DFT results

| crystal | space group | case | theory | vacuum work function [eV] |
|---|---|---|---|---|
| TaS$_5$ | P2$_1$/m | (0 1 2) face, terminated by half a plane of S, with S, Ta, S, S, S, half a plane of S and S beneath | r2SCAN+rVV10 | 4.9 |
| Zr$_2$Al$_3$C$_4$ | P6$_3$/mmc | (0001) face, AlC-terminated, with Al beneath | r²SCAN | 4.3 |
| Sr$_2$AuGa$_7$ | P4mm | (0 0 1) face, terminated by half a plane of Sr, with Ga, 2 Ga and Au beneath | r²SCAN | 2.2 |
| HgCdTeSe | R3m | (0001) face, Cd-terminated, with Se beneath | r2SCAN+rVV10 | 3.4 |
| Ti$_3$N | P6$_3$22 | (11$\bar{2}$1) face, terminated by 2 Ti, with Ti beneath | r²SCAN | 4.1 |
| SrPt2Ge2 | P4/nmm | (001) surface, ending in Ge over 2 Pt | r²SCAN | 4.7 |
| Ba3CaIr2O9 | C2/c | (130) surface, ending in 3 O over Ba3CaIr2O3 | r²SCAN | 4.2 |
| TaNi$_4$Pd | F$\bar{4}$3m | (1 0 0) face, terminated by half a plane of Pd, with 2 Ni beneath | r²SCAN | 4.8 |
| Sr$_5$In$_3$ | I4/mcm | (0 0 1) face, In-terminated, with 2 Sr beneath | r²SCAN | 3.5 |
| PdGa$_5$ | I4/mcm | (1 1 0) face, Ga-terminated, with PdGa beneath | r²SCAN | 4.1 |
| cubic BaNbO$_3$ | - | (1 1 1) face, BaO$_3$-terminated, with Nb beneath | r²SCAN | 2.0 |
| Fe$_2$AlB$_2$ | Cmmm | (0 0 1) face, terminated by 2 Fe, with AlB$_2$ beneath | r²SCAN | 4.1 |
| NaCl-type praseodymium monoxide | - | (1 1 1) face, Pr-terminated, with O beneath | r²SCAN | 3.8 |
| dichromium carbide | Pnnm | (0 1 0) face, Cr-terminated, with C beneath | r²SCAN | 3.7 |
| ErRuSi | Pnma | (1 0 0) face, Er-terminated, with Ru beneath | r²SCAN | 2.7 |
| Zr$_9$S$_2$ | I4$_1$/amd | (0 0 1) face, terminated by 2 Zr, with 2 Zr and Zr beneath | r²SCAN | 3.6 |
| LaMgPtGe$_2$ | I$\bar{4}$m2 | (1 0 1) face, terminated by half a plane of La, with Pt beneath | r²SCAN | 2.8 |
| Ti4NbC4 | I4/m | (110) surface, ending in TiC over C | r²SCAN | 3.9 |
| SrCa2In2Ge | Cmcm | (100) surface, ending in SrCa2In2Ge over SrCa2In2Ge | r²SCAN | 3.1 |
| dihafnium silicide | I4/mcm | (1 0 1) face, Hf-terminated, with Si beneath | r²SCAN | 3.4 |
| YMg$_{11}$Pd | C2/m | (0 2 1) face, Mg-terminated, with Mg and Mg$_3$Pd beneath | r²SCAN | 3.7 |
| MgB7 | Imma | (110) surface, ending in half a plane of B over Mg | r²SCAN | 3.6 |
| Mg$_4$P$_6$N$_{12}$Se | I$\bar{4}$3m | (2 1 1) face, terminated by half a plane of N, with N beneath | r²SCAN | 5.6 |
| C15 HfZn$_2$ | Fd$\bar{3}$m | (1 1 0) face, Zn-terminated, with HfZn beneath | r²SCAN | 4.4 |
| Cr$_3$Co | Pm$\bar{3}$n | (1 0 0) face, Cr-terminated, with Cr$_2$Co beneath | r²SCAN | 3.8 |
| NiZnSb | F$\bar{4}$3m | (1 1 0) face, terminated by half a plane of NiZnSb, with NiZnSb beneath | r²SCAN | 4.5 |
| Ti3WIr2 | Cmmm | (130) surface, ending in Ti (out of 3 Ti) over WIr2 | r²SCAN | 3.6 |
| filled beta-Mn-type Mo$_3$Pd$_2$N | - | (1 1 0) face, terminated by 2 Mo, with 2 Pd beneath | r²SCAN | 4.4 |
| ZrNiBi | F$\bar{4}$3m | (1 1 1) face, Zr-terminated, with Ni beneath | r²SCAN | 3.3 |
| Ni$_3$Sn$_2$ | Pnma | (1 0 0) face, Sn-terminated, with NiSn beneath | r²SCAN | 4.6 |
| Ge2Te3 | P-31m | (10-11) surface, ending in Te over Ge | r2SCAN+rVV10 | 5.1 |
| Ti$_2$NbSi$_6$ | C222 | (0 0 1) face, TiSi$_2$-terminated, with NbSi$_2$ beneath | r²SCAN | 3.8 |